Simulation summary

Crystal; Space group; Method; Theoretical largest energy gap near the Fermi level [eV]; Theoretical electronic gap between occupied and empty levels [eV]
monoclinic ordered Ga0.625Al0.375P0.625As0.375; Pm; CAM-B3LYP; 3.716; 3.716